Formula & Space group & System & Method & H-Sn bond distance at the defect in the 72-site cell with one k-point [angstrom] \\
\hline
wurtzite gallium mononitride & P6$_3$mc, hexagonal & tin substituting for gallium adjacent to hydrogen in an interstitial position, defect charge 0, Cs point symmetry & HSE06 at r2SCAN's lattice & 1.825 \\